Simulation summary

Q: What does DFT-PBEsol give for Co2FeCrN4 in Cm ((001) biaxial strain, ε = -1.5%)?
A: The volume is 9.3 A^3/atom.